Task: estimate the harmonic transition-state theory on r2SCAN+rVV10//rev-vdW-DF2 result for the reaction Rh(C2H4)2(acac)* → Rh(CH3C(O)CHC(CH2)O)(C2H4)2* + H* on Rh(111) precovered with 7.6 CO per nm² (1.57 nm² cell, acac: acetylacetonate) (remark: the same calculation in rev-vdW-DF2 missed its lab check on clean surfaces' barriers; the slab's lower magnetic state isn't used; may be too fast, as any rise to the separated fragments isn't counted).
Answer: log10 of the forward rate constant in s⁻¹ at 200 °C 8.0, log10 of the forward rate constant in s⁻¹ at 300 °C 8.9 and log10 of the forward rate constant in s⁻¹ at 400 °C 9.5

Q: What does optB88-vdW//rev-vdW-DF2 give for (CH3)2NNH2 on Mo(110) with 2.9 preadsorbed (CH3)3CN per nm² (simulation cell of 1.75 nm² in the surface plane) (remark: the same calculation in rev-vdW-DF2 missed its lab check on clean surfaces)?
A: The binding energy to the surface (negative if bound) is -0.62 eV.